{"formula": "Na3NbF7", "sg": "Cm", "xc": "DFT (r2SCAN)", "Nb 4d electron count per atom (filled states)": 2.5, "occupied Nb 4d band center relative to the valence band maximum [eV]": -5.67, "F 2p electron count per atom (filled states)": 5.6, "occupied F 2p band center relative to the valence band maximum [eV]": -6.40}
{"formula": "Sr2AgSn8", "sg": "P4/mmm, No. 123", "xc": "DFT (r2SCAN)", "real part of the dielectric function at 633 nm": -24, "ε″(633 nm)": 17}